Si: the Si(001) surface with 1 As, 1 P and 3 H added, structure 8e0396 by DFT-r2SCAN → energy relative to the initial configuration -0.42 eV
MoS2–WS2 alloy (5% WS2) doped with Ta to 10^20.6 cm⁻³, grown at 800 °C, anion share 0.85 and a hydrogen partial pressure of 10^−4 bar, with a post-growth anneal at 675 °C by VASP (PBEsol with hybrid band edges) (remark: hydrogen from H2 or its compound with the anion, whichever gives it the lower chemical potential; an upper limit) → log10 of the compensating charge density in e/cm³ 12
Yb4Sb2O (space group #139) by r2SCAN+rVV10 → formation energy per atom -1.8 eV atom⁻¹
ScNbO4 (space group I-4) by DFT-r2SCAN → density ρ 4.68 g/cc, energy relative to the most stable decomposition products 37 meV per atom, E_coh per atom 6.96 eV atom⁻¹
PdSrO2 (space group #123) by DFT-r2SCAN → shear modulus μ 63 GPa, E 162 GPa
EuKO2 (space group #166) by DFT-r2SCAN → density ρ 5.49 g/cc, energy relative to the most stable decomposition products -162 meV per atom, E_coh per atom 4.74 eV atom⁻¹ [expt.: density = 5.47 g/cm³ (α-NaFeO2 type, powder, directly measured, not X-ray density)]
RaRb2H4 (space group #122) by DFT-r2SCAN → formation energy per atom -0.4 eV atom⁻¹
LaThB2C2 (space group P2/m), (011) surface by DFT-r2SCAN → E_vac − EF 2.4 eV
KSiHS (space group P21/m) by r2SCAN+rVV10 → energy relative to the most stable decomposition products 35 meV per atom
KAsO2 (potassium arsenite) (space group #57) by r2SCAN+rVV10 → formation energy per atom -1.7 eV atom⁻¹
GaCuRh2 (space group #225) by DFT-r2SCAN → net spin moment 0.0 μB/atom
Be2PI (space group #33) by DFT-r2SCAN → volume 20 Å^3/atom
InTlO2Br2 (space group #13) by DFT-HSE06 → calculated band gap 2.3 eV
TlKO (space group #12) by DFT-HSE06 → calculated band gap 1.8 eV
Sc2AlSi2 (space group P4/mbm), (100) surface by DFT-r2SCAN → E_vac − EF 4.3 eV
GaYbGeH (space group #156) by DFT-r2SCAN → density ρ 7.91 g/cc, energy relative to the most stable decomposition products 18 meV per atom, E_coh per atom 3.30 eV atom⁻¹, DOS(EF) 0.07 per eV per atom